First-principles data

compound, space group, system, functional, remark, result
tetragonal AuCa5In4, P4/mmm, 197Au Mössbauer effect, r²SCAN, -, QS(Au) -0.39 mm/s; Vzz at the Au nucleus -3.71 ×10²¹ V/m²; asymmetry parameter η of the Au EFG tensor 0.00
tetragonal HfO8Zr3, I-42m, "Hf-on-Zr antisite, 4d site at (0, 0.5, 0.25), at the chemical potential limit giving the lowest defect formation energy", r²SCAN with HSE06 band edges, -, energy of defect formation with the Fermi level at the gap centre 0.06 eV
monoclinic Au2Ba7N2, C2/m, -, r²SCAN, -, Vzz at the Au nucleus -8.83 ×10²¹ V/m²; asymmetry parameter η of the Au EFG tensor 0.12; magnitude of the Au quadrupole coupling constant 117 MHz; highest ν_NQR(Au) 58.5 MHz
tetragonal La12Mg3Sc, P4/mmm, -, r²SCAN, -, Vzz at the Sc nucleus -0.47 ×10²¹ V/m²; magnitude of the Sc quadrupole coupling constant 2.48 MHz; highest ν_NQR(Sc) 0.532 MHz
Bi2W2O9, Pbcn, "Cl on O's site, site 8d at 0.09 0.47 0.99, in the growth that favours it most", r²SCAN with HSE06 band edges, -, energy of formation for net charge +1 with the electron chemical potential at the VBM -0.73 eV
tetragonal Am2O2Pb, I4/mmm, -, r²SCAN, -, hyperbolic bandwidth 0.33 eV
orthorhombic AlLa3O, Cmcm, -, r²SCAN+rVV10, -, V/N 25.5 Å³ per atom
orthorhombic HfMgPt, Pnma, -, r²SCAN, -, Vzz at the Hf nucleus 6.59 ×10²¹ V/m²; asymmetry parameter η of the Hf EFG tensor 0.13
TaVNiPt, Pmmm, -, r²SCAN, -, Vzz at the Ta nucleus 2.73 ×10²¹ V/m²; asymmetry parameter η of the Ta EFG tensor 0.50; magnitude of the Ta quadrupole coupling constant 210 MHz; highest ν_NQR(Ta) 43.7 MHz
orthorhombic B4Mg, Pnma, "B monovacancy, 8d site (0.13, 0.06, 0.44)", DD-RSH-CAM, further charges may be stable, (−/2−) CTL above the VBM 0.33 eV; (−/2−) CTL below the CBM 0.36 eV; (2−/3−) CTL above the VBM 0.63 eV; (2−/3−) CTL below the CBM 0.06 eV
15R-ZnS, R3m, electrons, r²SCAN with spin–orbit coupling, -, Seebeck coefficient α for a doping density of 1e+18/cm³ at 300 K -288 uV/K; Seebeck coefficient α for a doping density of 1e+19/cm³ at 300 K -117 uV/K
tetragonal CuMnS4Zn2, I-42m, -, r²SCAN with spin–orbit coupling, -, Mn orbital moment for magnetization along the c axis 0.005 Bohr magnetons; orbital moment of Mn for a-axis magnetisation -0.001 Bohr magnetons
triclinic FeMoO7V, P-1, -, r²SCAN with spin–orbit coupling, -, orbital moment μL of Fe for spins parallel to [1 −0.24 0.24] 0.013 Bohr magnetons; orbital moment μL of Fe for spins parallel to [−0.44 0.08 1] 0.012 Bohr magnetons
trigonal Ba2Rh3, P-3m1, -, r²SCAN+rVV10, -, visible light transmission (VLT) through a 10 nm film 32 %
orthorhombic BaIn2Ir, Cmcm, -, r²SCAN, -, Vzz at the Ir nucleus 21.0 ×10²¹ V/m²; asymmetry parameter η of the Ir EFG tensor 0.22
SnAs4Se7, P-3m1, electrons, r²SCAN with spin–orbit coupling, "The undoped crystal's own electrons and holes change the coefficient by 10 μV/K or more up to 10¹⁹ per cm³ at 600 K and up to 10¹⁹ at 900 K, and the second set's often at heavier doping and lower temperature too. Those values hang on the gap, and on giving electrons and holes the same relaxation time. r2SCAN usually makes a gap too narrow. HSE06 gives these bands a gap of 0.42 eV", (S²σ/τ)_max at T = 300 K subject to abs(S) ≥ 100 μV/K 2.1 ×10¹⁰ W/(m K² s)